First-principles data

Calculations on the (11-20) surface of MoN (space group P63/mmc) (7.1 Å film) with GGA-PBE yield a mean distance to the nearest neighbour of 2.102 Å, a distance between the film's outermost nuclei of 5.604 Å and a shortest distance between two atoms of 2.046 Å. Calculations on the (100) surface of WMoSi4 (space group Cmmm) (9.0 Å film) with LDA yield a mean distance to the nearest neighbour of 2.511 Å, a distance between the film's outermost nuclei of 6.789 Å and a shortest distance between two atoms of 2.483 Å. With GGA-PBE, we obtain for the (110) surface of NbN (space group I41md) (5.1 Å film) a mean distance to the nearest neighbour of 2.122 Å, a distance between the film's outermost nuclei of 4.031 Å and a shortest distance between two atoms of 2.095 Å. Calculations on CuO(101) surface (space group #131) (5.1 Å film) with GGA-PBE yield a mean distance to the nearest neighbour of 1.859 Å, a distance between the film's outermost nuclei of 3.596 Å and a shortest distance between two atoms of 1.834 Å. Calculations on LaSi2NbO8(100) surface (space group #119) (6.9 Å film) with GGA-PBE yield a mean distance to the nearest neighbour of 1.739 Å, a distance between the film's outermost nuclei of 6.007 Å and a shortest distance between two atoms of 1.589 Å. With GGA-PBE, we obtain for a slab cut parallel to the (110) plane of HgTe (about 7 Å thick, with Se for the outermost Te) a mean distance to the nearest neighbour of 2.727 Å, a height between the outermost atoms of 4.618 Å and a distance from a replaced site to the nearest atom of the rest of the film of 2.685 Å. Calculations on D023 HfAl3(100) surface (9.8 Å film) with LDA yield a mean distance to the nearest neighbour of 2.779 Å, a distance between the film's outermost nuclei of 8.193 Å and a shortest distance between two atoms of 2.747 Å. Calculations on Ga2AlSbAs2(100) surface (space group #44) (8.3 Å film) with GGA-PBEsol yield a mean distance to the nearest neighbour of 2.486 Å, a distance between the film's outermost nuclei of 6.829 Å and a shortest distance between two atoms of 2.434 Å. With PBE+D3(BJ), we obtain for a 2D form of MoSeTe (space group #62) (3 layers) a mean distance to the nearest neighbour of 2.626 Å, a height between the outermost atoms of 17.19 Å and a mean spacing of the layers of 6.517 Å. Calculations on the (100) surface of Y3Au2 (space group P4/mbm) (4.0 Å film) with GGA-PBEsol yield a mean distance to the nearest neighbour of 2.857 Å, a distance between the film's outermost nuclei of 2.611 Å and a shortest distance between two atoms of 2.847 Å. Calculations on a slab cut parallel to the (100) plane of WP (about 9 Å thick, with C for the outermost P) with GGA-PBE yield a mean distance to the nearest neighbour of 2.310 Å, a height between the outermost atoms of 6.448 Å and a distance from a replaced site to the nearest atom of the rest of the film of 2.208 Å. Calculations on a 2D form of BiSbSeTe2 (space group #160) (1 layer) with PBE+D3(BJ) yield a mean distance to the nearest neighbour of 3.010 Å, a height between the outermost atoms of 7.180 Å and a lattice constant a of 4.218 Å. With GGA-PBEsol, we obtain for CsCl-type ScAg(110) surface (9.6 Å film) a mean distance to the nearest neighbour of 2.827 Å, a distance between the film's outermost nuclei of 7.257 Å and a shortest distance between two atoms of 2.807 Å. With GGA-PBE, we obtain for ordered NbAs0.5P0.5(010) surface (space group #7) (14.5 Å film) a mean distance to the nearest neighbour of 2.532 Å, a distance between the film's outermost nuclei of 13.63 Å and a shortest distance between two atoms of 2.399 Å. With r²SCAN, we obtain for hcp Ag(0001) surface (11.8 Å film) a mean distance to the nearest neighbour of 2.888 Å, a distance between the film's outermost nuclei of 9.551 Å and a shortest distance between two atoms of 2.888 Å. With GGA-PBEsol, we obtain for Ge4Si3C(010) surface (space group #8) (3.8 Å film) a mean distance to the nearest neighbour of 2.102 Å, a distance between the film's outermost nuclei of 3.810 Å and a shortest distance between two atoms of 1.819 Å. Calculations on a 2D form of InP (space group #129) (2 layers) with PBE+D3(BJ) yield a mean distance to the nearest neighbour of 2.678 Å, a height between the outermost atoms of 7.385 Å and a mean spacing of the layers of 4.350 Å. With r²SCAN, we obtain for α-quartz GeO2(0001) surface (11.4 Å film) a mean distance to the nearest neighbour of 1.738 Å, a distance between the film's outermost nuclei of 8.755 Å and a shortest distance between two atoms of 1.730 Å. With GGA-PBEsol, we obtain for the (010) surface of PdSeS (space group P212121) (8.7 Å film) a mean distance to the nearest neighbour of 2.266 Å, a distance between the film's outermost nuclei of 7.502 Å and a shortest distance between two atoms of 2.209 Å. With r²SCAN, we obtain for L12 CeAl3(111) surface (14.9 Å film) a mean distance to the nearest neighbour of 2.937 Å, a distance between the film's outermost nuclei of 12.62 Å and a shortest distance between two atoms of 2.768 Å. Calculations on the (11-20) surface of PbSbAsO6 (space group P312) (10.3 Å film) with GGA-PBEsol yield a mean distance to the nearest neighbour of 1.912 Å, a distance between the film's outermost nuclei of 10.08 Å and a shortest distance between two atoms of 1.699 Å. With r²SCAN, we obtain for the (11-20) surface of MoRu (space group P-6m2) (4.1 Å film) a mean distance to the nearest neighbour of 2.511 Å, a distance between the film's outermost nuclei of 2.512 Å and a shortest distance between two atoms of 2.461 Å. Calculations on Ba2PdO3(100) surface (space group #71) (9.7 Å film) with GGA-PBE yield a mean distance to the nearest neighbour of 2.208 Å, a distance between the film's outermost nuclei of 7.692 Å and a shortest distance between two atoms of 2.067 Å. Calculations on BaNCSCl(010) surface (space group #11) (4.6 Å film) with GGA-PBEsol yield a mean distance to the nearest neighbour of 1.941 Å, a distance between the film's outermost nuclei of 3.995 Å and a shortest distance between two atoms of 1.180 Å.